low-cristobalite SiO2 (101) facet terminated by single silanols at 4.9/nm², O atom (in CHNO; bonded to C; accepting 2 H bonds from O) of reacted HNCO (turned into CH2NO2 (with OH from the slab, on Si)), θ = 0.61 nm⁻² by HSE06 ΔSCF on r2SCAN+rVV10 geometries (remark: not checked against measurements; other products may be lower) → core-level O 1s binding-energy shift (relative to O bonded to C in gaseous HNCO) -2.44 eV
amorphous In-Ga-Zn-O (In:Ga:Zn = 1:2:1), O atom (bonded to 1 In, 2 Ga and 1 Zn; 2.62 Å from the defect) at an O vacancy holding two H (charge +2; as one H on metal and a hydroxyl; the missing O was bonded to 2 In, 1 Ga and 1 Zn; nearest metals Zn at 2.0 Å, Ga at 2.1 Å, In at 2.5 Å, In at 2.9 Å and Ga at 3.2 Å) by LAK on r2SCAN geometries (remark: such values missed their lab check; a learned potential made the glass) → quadrupole coupling C_Q of ¹⁷O 2.83 MHz
zinc-blende aluminum phosphide (space group #216), H dopant on a P site, charge state +2, H relaxed off-center by r2SCAN meta-GGA → displacement of H from the lattice site 0.85 Å
amorphous In-Ga-Zn-O (In:Ga:Zn = 2:1:1), Zn atom (bonded to 4 O; 3.54 Å from the defect) at interstitial H (charge -1; as a hydroxyl; nearest metals Ga at 2.3 Å, Zn at 2.5 Å, In at 2.7 Å, In at 2.8 Å and Zn at 2.8 Å) by r2SCAN meta-GGA (remark: not checked against measurements; a learned potential made the glass; it may ionize in a larger cell; metals trap two of the electrons, and in HSE06 such forms are almost never as stable as charge +1; includes a lasting rearrangement of the glass; without the cell's charged background, about 0.2 eV higher per unit of positive charge; with the core hole its sign may differ) → initial-state Zn 1s binding-energy shift (relative to its element's mean in the defect-free film) 0.40 eV, initial-state Zn 1s binding-energy shift (relative to the same atom without the defect) 0.21 eV
an O vacancy with added H near the interface of amorphous Al2O3 on β-Ga2O3(-201), 1.1 Å into the β-Ga2O3 from interface 1 by TASK (remark: one site in one model; shallow levels aren't counted; the passivant doesn't stay bonded at the defect; its depth differs with its charge) → stable charge with the Fermi level at the VBM of β-Ga2O3 3 e, stable charge with the Fermi level at the CBM of β-Ga2O3 1 e
initially bare rutile TiO2(110), after adsorbing 3.5 HCl per nm², 1.15 nm² cell by HSE06//r2SCAN+rVV10 (remark: a rebuilt layer, which a real surface needn't reach; sensitive to the slab's thickness) → shift of the vacuum level from the unmodified surface (against the potential deep in the slab) 0.49 eV
clean Si0.5Ge0.5(001)-2×1, band of the Si-H stretch of SiH bonded to two Ge and Si (one mode per cell) at the reacting site after the step SiH2Cl2(g) → SiHCl2* + H* (at the two atoms of one dimer (bare Si and bare Si)), 2.5 nm² surface cell by DFT (PBEsol) (remark: the product may have lower forms) → mean length of the stretching bonds 1.507 Å
amorphous In-Ga-Zn-O (In:Ga:Zn = 1:1:2), In atom (with a share of the trapped electrons; neighbours O at 2.07, 2.27, 2.28 and 2.32 Å; nearest metal Zn at 2.56 Å; 1.97 Å from the defect) at an O vacancy holding one H (charge -1; as H on metal; the missing O was bonded to 1 In and 2 Zn; nearest metals Zn at 1.6 Å, Zn at 1.9 Å, In at 2.0 Å, Zn at 3.0 Å and Zn at 3.1 Å) by LAK on r2SCAN geometries (remark: such values missed their lab check, which had only other elements; a learned potential made the glass; it may ionize in a larger cell; metals trap two of the electrons, and in HSE06 such forms are almost never as stable as charge +1) → quadrupole coupling C_Q of ¹¹⁵In -433 MHz, field-gradient asymmetry η 0.38
CH2NC* dissociation into CHNC* + H* on ScSi(010) (Sc/Si termination, c < a < b setting) by optB88-vdW//rev-vdW-DF2 (remark: not checked against measurements; the program warned about an electronic state) → reaction energy (each species adsorbed separately) 0.26 eV
gaseous TaF(OH), name: fluoro(hydroxo)tantalum by ωB97M-V without VV10//ωB97X-D3(BJ) (remark: not checked against measurements; a ground state's spin is unsure) → mean static electronic polarizability 8.53 Å³
bare Si(001)-2×1, band of the Si-H stretch of SiH bonded to two Cl and Ge (one mode per cell) at the reacting site after the step SiH2Cl2(g) → SiHCl2* + H* (at the two atoms of one dimer (bare Si and bare Ge)), 2.4 nm² surface cell by rev-vdW-DF2 (remark: not checked against measurements; the product may have lower forms) → infrared intensity (per cell, field normal to the surface) 0.3 km/mol
clean Rh(111) surface, C atom (bonded to O, and to 3 Rh of the surface) of intact adsorbed CO, θ = 1.01 nm⁻² by r2SCAN on r2SCAN+rVV10 geometries → Bader charge of C (ground state) 0.77 e, Bader charge of C (with the core hole, counting its charge) 0.06 e, adsorbate's gain of Bader electrons with the core hole (which overstates the charge transfer) 1.14
GaN:Zn (P63mc, [Zn] = 2.7×10²¹ cm⁻³, 6.25% of Ga sites), neutral dopants in a periodic supercell, undoped r2SCAN lattice parameters by r2SCAN meta-GGA (remark: not checked against measurements) → change from spin-orbit coupling in the Fermi level's depth in the band (undoped host with as many holes in rigid bands) 0.002 eV
wurtzite zinc oxide (space group #186), Mg dopant on a Zn site paired with an In dopant on a Zn site, in the q = +1 charge state by r2SCAN meta-GGA (remark: such values missed their lab check, which had only other elements) → initial-state Zn 2p binding-energy shift from the perfect crystal (mean over 4 atoms 2.9 Å from the defect's centre) 0.51 eV, initial-state Zn 2p binding-energy shift from the perfect crystal (one atom 3.6 Å from the defect's centre) 0.33 eV, initial-state Zn 2p binding-energy shift from the perfect crystal (one atom 3.9 Å from the defect's centre) 0.42 eV, initial-state Zn 2p binding-energy shift from the perfect crystal (mean over 2 atoms 4.3 Å from the defect's centre) 0.28 eV, initial-state Zn 2p binding-energy shift from the perfect crystal (mean over 2 atoms 4.6 Å from the defect's centre) 0.27 eV
amorphous oxide of In and Ga in the atomic ratio 1:2, O atom (neighbours Ga at 1.83 Å (which has 4 O), In at 2.05 Å (5 O), In at 2.14 Å (6 O); 2.39 Å from the defect) at an O vacancy holding two H (charge 0; as two H on metals; the missing O was bonded to 4 Ga; nearest metals Ga at 1.6 Å, Ga at 2.1 Å, Ga at 2.3 Å, Ga at 2.3 Å and Ga at 3.2 Å) by r2SCAN ΔSCF (remark: not checked against measurements; a learned potential made the glass) → core-level O 1s binding-energy shift (relative to its element's mean in the defect-free film) -0.14 eV
Sb–I pair (neutral atoms, isolated), lowest-energy state found, zero impact parameter, as a function of c.m. collision energy by scalar-relativistic MP2 (remark: not checked against measurements) → distance of closest approach (at 1 eV) 2.132 Å, distance of closest approach (at 3 eV) 2.036 Å, distance of closest approach (at 10 eV) 1.842 Å, distance of closest approach (at 30 eV) 1.593 Å, distance of closest approach (at 100 eV) 1.280 Å, distance of closest approach (at 300 eV) 1.013 Å
gaseous AlCl2(OEt), name: dichloro(ethoxo)aluminium by ωB97M-V//ωB97X-D3(BJ) → O 2p share of the orbital emptied by vertical ionization 64 %, C 2p share of the orbital emptied by vertical ionization 19 %, H 1s share of the orbital emptied by vertical ionization 7 %, Cl 3p share of the orbital emptied by vertical ionization 5 %, root-mean-square radius of the orbital emptied by vertical ionization 1.6 Å
single Nb atom on freestanding GaS monolayer with one S vacancy in the top S layer, as-landed position, atom supplied from below by r2SCAN+rVV10 (remark: this method missed its lab check; the atom pulls one of the sheet's from its place) → height above the sheet's mid-plane -1.96 Å
amorphous oxide of In and Zn in the atomic ratio 2:1, O atom (neighbours Zn at 1.93 Å (which has 4 O), In at 2.10 Å (5 O), In at 2.11 Å (4 O); 2.45 Å from the defect) at interstitial H (charge -1; as H on metal; nearest metals Zn at 1.7 Å, In at 2.0 Å, Zn at 2.7 Å, In at 2.8 Å and In at 3.2 Å) by HSE06 on r2SCAN geometries (remark: such values missed their lab check; a learned potential made the glass; usually not the lowest form at this charge) → quadrupole coupling C_Q of ¹⁷O 5.41 MHz, field-gradient asymmetry η 0.51
gaseous MgClI⁺, doublet, cation of: chloroiodomagnesium by ωB97X-D3(BJ) → Hirshfeld charge on the Mg atom 0.81 e, Hirshfeld charge on the Cl atom -0.27 e, Hirshfeld charge on the I atom 0.46 e, Hirshfeld spin population on the Mg atom 0.03, Hirshfeld spin population on the Cl atom 0.00, Hirshfeld spin population on the I atom 0.97
(010) facet of YF3, reaction Y* + 3 F* + Al(CH3)3(g) → Y vacancy + YF2(CH3)(g) + AlF(CH3)2(g) at a top Y atom (originally bonded to 8 F), 1.66 nm² supercell by ωB97M-V//r2SCAN+rVV10 (remark: r2SCAN+rVV10 missed its lab check on which materials etch) → overall reaction energy per atom removed 7.24 eV
La3Ga (space group Pm-3m) by RPBE (remark: the lattice has imaginary phonons at 295 K in one or more functionals) → lattice constant a 5.014 Å
hydroxylated (-111) surface of monoclinic ZrO2, with 4.5 bridging OH groups per nm², bis(ethylcyclopentadienyl)ruthenium adsorbed on a full inhibitor layer of trimethoxy(propyl)silane (bound by Si(nPr)(OMe)3 + H* → SiC5H13O2* + CH4O; 2.3 per nm²), surface cell area 1.33 nm² by ωB97M-V//r2SCAN+rVV10 (remark: not checked against measurements; includes a rearrangement of the surface) → molecular adsorption energy (negative if bound) -0.77 eV
amorphous oxide of In and Zn in the atomic ratio 1:1, Zn atom (bonded to 4 O; 3.54 Å from the defect) at an O vacancy holding one H (charge +1; as H on metal; the missing O was bonded to 3 In and 1 Zn; nearest metals Zn at 1.9 Å, In at 2.2 Å, In at 2.6 Å, In at 2.7 Å and Zn at 2.7 Å) by r2SCAN meta-GGA (remark: such values missed their lab check; a learned potential made the glass) → quadrupole coupling C_Q of ⁶⁷Zn 26.4 MHz, field-gradient asymmetry η 0.81